- the reaction Si2H6* → SiH3SiH2* + H* on Si-terminated Mo3Si(110) precovered with 3.7 PF3 per nm², 1.35 nm² cell: rev-vdW-DF2 (remark: the layer rearranges into a higher form than its reference, and a lower one may exist) transition-state Si–H bond length for the bond being broken 2.25 Å, magnitude of the imaginary vibrational wavenumber at the saddle point, slab kept rigid 496 cm⁻¹, net Bader charge on the adsorbate in the activated complex -0.33 e, zero-point vibrational energy correction to the forward reaction barrier -0.07 eV
- SiH3Cl(ads) → SiH2Cl(ads) + H(ads) on NbSi2(10-12) (Si termination, Si precoverage 13.7 nm⁻²), 1.53 nm² surface supercell: rev-vdW-DF2 (remark: the layer has a lower arrangement that the search missed) transition-state Si–H bond length for the bond being broken 1.65 Å, magnitude of the imaginary vibrational wavenumber at the saddle point, slab kept rigid 104 cm⁻¹, net Bader charge on the adsorbate in the activated complex -0.30 e, zero-point vibrational energy correction to the forward reaction barrier -0.07 eV
- SiHCl3* → SiCl3* + H* over Si-terminated NiSi2(111) in the presence of 1.7 PF3 per nm², 1.15 nm² surface supercell: rev-vdW-DF2 transition-state Si–H bond length for the bond being broken 1.59 Å, magnitude of the imaginary vibrational wavenumber at the saddle point, slab kept rigid 143 cm⁻¹, net Bader charge on the adsorbate in the activated complex -0.35 e, zero-point vibrational energy correction to the forward reaction barrier -0.08 eV
- the reaction SiH3N(CH3)2* → SiH2N(CH3)2* + H* on Si-terminated PtSi(011) (axes b < a < c) precovered with 15.8 Si per nm², 1.58 nm² cell: rev-vdW-DF2 (remark: the surface itself rearranges; the search may have missed a lower arrangement of the layer) transition-state Si–H bond length for the bond being broken 1.72 Å, magnitude of the imaginary vibrational wavenumber at the saddle point, slab kept rigid 386 cm⁻¹, net Bader charge on the adsorbate in the activated complex -0.45 e, zero-point vibrational energy correction to the forward reaction barrier -0.12 eV
- reaction Si3H8* → SiH3SiHSiH3* + H* on Ni-terminated δ-Ni2Si(100) (axes b < a < c) precovered with 2.9 PF3 per nm², 1.05 nm² surface supercell: rev-vdW-DF2 (remark: the layer rearranges into a higher form than its reference, and a lower one may exist) transition-state Si–H bond length for the bond being broken 2.20 Å, magnitude of the imaginary vibrational wavenumber at the saddle point, slab kept rigid 299 cm⁻¹, net Bader charge on the adsorbate in the activated complex 0.33 e, zero-point vibrational energy correction to the forward reaction barrier -0.05 eV
- bond scission in Si3H8* giving SiH3SiH2SiH2* + H* on Si-terminated tetragonal WSi2(112) after adsorption of an additional 14.5 Si atoms nm⁻², 1.24 nm² surface supercell: rev-vdW-DF2 (remark: the barrier may be far too high, as the path may not begin at the reactant's lowest pose; the search may have missed a lower arrangement of the layer) transition-state Si–H bond length for the bond being broken 1.74 Å, magnitude of the imaginary vibrational wavenumber at the saddle point, slab kept rigid 152 cm⁻¹, net Bader charge on the adsorbate in the activated complex -0.24 e, zero-point vibrational energy correction to the forward reaction barrier -0.04 eV
- reaction SiH3CH3* → SiH2CH3* + H* on Si-terminated IrSi(011) (axes b < a < c) precovered with 4.4 PF3 per nm², 1.57 nm² surface supercell: rev-vdW-DF2 transition-state Si–H bond length for the bond being broken 1.59 Å, magnitude of the imaginary vibrational wavenumber at the saddle point, slab kept rigid 45 cm⁻¹, net Bader charge on the adsorbate in the activated complex 0.14 e, zero-point vibrational energy correction to the forward reaction barrier 0.00 eV
- the reaction SiH3CH3* → SiH2CH3* + H* on Si-terminated CoSi2(111) precovered with 4.0 (Cp) per nm², 1.49 nm² cell: rev-vdW-DF2 (remark: the layer has a lower arrangement that the search missed; the barrier may be too high, as the path starts above the reactants' lowest state; the saddle is mainly another motion than the bond's breaking) transition-state Si–H bond length for the bond being broken 1.58 Å, magnitude of the imaginary vibrational wavenumber at the saddle point, slab kept rigid 12 cm⁻¹, net Bader charge on the adsorbate in the activated complex 0.04 e, zero-point vibrational energy correction to the forward reaction barrier -0.02 eV
- H loss from adsorbed Si3H8 to give SiH3SiH2SiH2* and H* on the Ni/Si termination of NiSi(111) after preadsorption of 2.6 PF3/nm², 1.16 nm² surface supercell: rev-vdW-DF2 transition-state Si–H bond length for the bond being broken 1.98 Å, magnitude of the imaginary vibrational wavenumber at the saddle point, slab kept rigid 474 cm⁻¹, net Bader charge on the adsorbate in the activated complex -0.15 e, zero-point vibrational energy correction to the forward reaction barrier -0.09 eV
- SiH3N(CH3)2* decomposition to SiH2N(CH3)2* + H* over Co/Si-terminated CoSi(100) with 13.7 atoms/nm² of predeposited silicon, 1.17 nm² surface supercell: rev-vdW-DF2 transition-state Si–H bond length for the bond being broken 1.80 Å, magnitude of the imaginary vibrational wavenumber at the saddle point, slab kept rigid 74 cm⁻¹, net Bader charge on the adsorbate in the activated complex -0.61 e, zero-point vibrational energy correction to the forward reaction barrier -0.12 eV
- the reaction SiH2Cl2* → SiHCl2* + H* on Ru/Si-terminated CsCl-type RuSi(110) precovered with 14.4 Si per nm², 0.97 nm² cell: rev-vdW-DF2 transition-state Si–H bond length for the bond being broken 1.66 Å, magnitude of the imaginary vibrational wavenumber at the saddle point, slab kept rigid 230 cm⁻¹, net Bader charge on the adsorbate in the activated complex -0.35 e, zero-point vibrational energy correction to the forward reaction barrier -0.09 eV
- elementary step Si3H8(ads) + Cl(ads) → SiH3SiH2SiH2(ads) + HCl(ads) on Si-terminated TaSi2(10-12) at a precoverage of 7.9 Cl nm⁻², 1.53 nm² surface supercell: rev-vdW-DF2 (remark: the layer has a lower arrangement that the search missed; the barrier may be too high, as the path starts above the reactants' lowest state; the surface itself rearranges; the layer rearranges into a higher form than its reference, and a lower one may exist; may include a further rebuilding of the surface) transition-state Si–H bond length for the bond being broken 1.99 Å, H-Cl separation at the saddle point for the nascent bond 1.45 Å, magnitude of the imaginary vibrational wavenumber at the saddle point, slab kept rigid 368 cm⁻¹, net Bader charge on the adsorbate in the activated complex -0.30 e, zero-point vibrational energy correction to the forward reaction barrier -0.11 eV
- hydrogen loss from adsorbed SiH3CH3 (SiH3CH3* → SiH2CH3* + H*) on the Si-terminated C54-TiSi2(111) slab carrying 1.7 preadsorbed C6H6/nm², 1.82 nm² surface supercell: rev-vdW-DF2 transition-state Si–H bond length for the bond being broken 1.62 Å, magnitude of the imaginary vibrational wavenumber at the saddle point, slab kept rigid 29 cm⁻¹, net Bader charge on the adsorbate in the activated complex -0.19 e, zero-point vibrational energy correction to the forward reaction barrier 0.03 eV